We ran DFT (PBEsol) on a (10-10) film of Ti3Ni3GeSi2 (about 10 Å thick (on the ordered crystal's own axes), with V for the outermost Si) and found that its net magnetic moment μ is 0.4 μ_B/atom.

We ran DFT (PBEsol) on RuAl6Si2 [P-62m, #189] and found that its wavenumber of the lowest-lying optical phonon at the Brillouin zone centre (negative if imaginary) is 134.1 1/cm.

We ran DFT (PBEsol) on In at the Bi position (In_{Bi}) in Y6CuBi2 [P31m, #157] (1 in 6) and found that its spin polarisation of the electronic states near the Fermi level is -0.64 % and its largest local spin magnetic moment μ_spin is 0.250 μB.

When a neutral Ir vacancy (V_{Ir}) in IrRh2NiAl4 [R-3m, #166] (32-atom cell) is calculated with hybrid DFT (HSE06), the density of states N(E) averaged over approximately EF ± 0.4 eV is 0.312 states/eV per atom.

When Zr2Ti4NbN7 [R-3m, #166] is calculated with DFT (r2SCAN), the lattice parameter along the a axis is 3.086 Å and the cell length c is 52.96 Å.

We ran TASK on Cu4Cd2HfSnS8 [Amm2, #38] and found that its me* is 0.28 m_0.

We ran DFT (PBEsol) on Zn at the Ga position (Zn_{Ga}) in Sc4Rh2PtGa [R-3m, #166] (1 in 4) and found that its density of states N(E) averaged over approximately EF ± 0.4 eV is 0.561 states/eV per atom.

We ran HSE06+D3(BJ) on HfPt3S3Se5 [Cm, #8] and found that its calculated width of the largest electronic gap close to EF is 0.757 eV and its calculated highest occupied to lowest unoccupied eigenvalue gap is 0.757 eV.

When CdZnIn4O8 [R3m, #160] is calculated with hybrid DFT (HSE06), the calculated width of the largest electronic gap close to EF is 2.045 eV and the calculated highest occupied to lowest unoccupied eigenvalue gap is 2.045 eV.

We ran hybrid DFT (HSE06) on Ta substituting for Hf (site 1 of 2) in Hf2InTe4 [P2/m] (1 in 8) and found that its density of states N(E) averaged over approximately EF ± 0.4 eV is 0.282 states/eV per atom.

We ran MEAM (force field) on a (1 1 0)-oriented surface of Ni8Cu [I4/mmm, #139] (5.2 Å film) and found that its surface energy γ is 1.9 J m⁻².

We ran Stillinger-Weber (force field) on Cd6S5Se [C222, #21] and found that its atomic volume is 25 Å^3/atom.

We ran HSE06@PBE on a nanosheet of SnO2 [P-3m1, #164] (1 layer) and found that its ionisation energy is 9.7 eV. When SnO2 (P42/mnm) is measured, the ionisation energy is 7.9 eV (valence band maximum relative to vacuum).

When Ca4Ag4Bi3Sb [Pm, #6] is calculated with r2SCAN+D3(BJ)-ATM, the mixing enthalpy with respect to Pnma CaAgSb and Pnma CaAgBi is 1.678 meV atom⁻¹.

We ran r2SCAN+D3(BJ) on Ta2Pt2Se5Te3 [P3m1, #156] and found that its density of states N(E) averaged over approximately EF ± 0.4 eV is 0.390 states/eV per atom.

When Co2Pt [I41/amd] is calculated with DFT (PBEsol), the calculated energy band gap is 0.0 eV.

We ran DFT (PBEsol) on a film with its surfaces parallel to the (110) planes of MnNi2Al3 (about 8 Å thick) and found that its workfunction is 4.8 eV.

We ran DFT (LDA) on Cs3Tl2GaO6 [C2/m, #12] (remark: doubtful: it includes the strain energy of another functional's geometry) and found that its mixing enthalpy with respect to R-3m CsTlO2 and R-3m CsGaO2 is 6.599 meV atom⁻¹.

When Cs6TeSO8F2 [F-43m, #216] is calculated with SevenNet-l3i5 (machine-learned potential), the GH is 9.82 GPa, the Young's modulus (Voigt–Reuss–Hill average) is 25.87 GPa, the max. Γ phonon freq. (computed cell) is 1003 1/cm, the Voigt-Reuss-Hill Poisson ratio ν_VRH is 0.317, the vL (polycrystal) is 3.024 km s⁻¹ and the polycrystalline shear wave velocity is 1.564 km s⁻¹.

When Sc at the Zr position (Sc_{Zr}) in Ti2ZrMoC4 [R3m, #160] (1 in 4) is calculated with DFT (PBEsol), the substitution energy is 0.2 eV.

When bismuth replacing iridium in L10 NbIr (on 1 of 16 sublattice sites) is calculated with DFT (r2SCAN), the lattice parameter along the a axis is 2.861 Å, the cell length c is 3.937 Å, the average bond length at the dopant site (12 nearest neighbors) is 2.941 Å and the atomic volume change ΔΩ/Ω0 is 1.736 %.

When As substituting for Sn (site 2 of 2) in SnSi3 [P-4m2] (1 in 6) is calculated with hybrid DFT (HSE06), the calculated width of the largest electronic gap close to EF is 0.668 eV and the calculated highest occupied to lowest unoccupied eigenvalue gap is 0.000 eV.

We ran rVV10 on Fe at the Pd position (Fe_{Pd}) in Ta2PdS6 [C2/m, #12] (1 in 5) and found that its density of states N(E) averaged over approximately EF ± 0.4 eV is 0.180 states/eV per atom, its spin polarisation of the electronic states near the Fermi level is -28.08 %, its total spin magnetic moment of the cell is 2.088 μB and its largest local spin magnetic moment μ_spin is 2.049 μB.

When Mn substituting for Fe in UFe2Si2 [I4/mmm] (1 in 10) is calculated with DFT (r2SCAN) (remark: doubtful: it includes the strain energy of another functional's geometry), the substitution energy is 0.2 eV.

We ran HSEsol on a (1 0 0)-oriented surface of NbCoP [Pnma, #62] (12.1 Å film) and found that its workfunction is 4.8 eV.

When FeCoAl2 [P4/mmm, #123] is calculated with DFT (PBEsol), the lattice parameter along the a axis is 4.017 Å and the cell length c is 2.815 Å.

We ran DFT (r2SCAN) on AgCd2AlO4 [I-42m, #121] and found that its formation energy is -1.6 eV/atom.

When Se at the P position (Se_{P}) in IrPTe [Pca2_1, #29] (1 in 8) is calculated with PET-OMAD-S (machine-learned potential), the substitution energy is 0.8 eV.

When RhZnSn [F-43m, #216] is calculated with DFT (PBEsol), the wavenumber of the lowest-lying optical phonon at the Brillouin zone centre (negative if imaginary) is 152.2 1/cm.

When AgCuIn2Bi2 [F222, #22] is calculated with DFT (PBEsol) (remark: without LO-TO splitting), the maximum zone-center phonon frequency (no LO-TO splitting) is 147 1/cm.

We ran WC on a neutral Ga vacancy (V_{Ga}) (next to 3 As and 1 P) in Ga3Al3PAs5 [Pmm2, #25] (24-atom cell) and found that its calculated width of the largest electronic gap close to EF is 0.862 eV and its calculated highest occupied to lowest unoccupied eigenvalue gap is 0.000 eV.

We ran DFT (r2SCAN) on MnFePtNi3 [P4mm, #99] and found that its net magnetic moment μ is 1.5 μ_B/atom.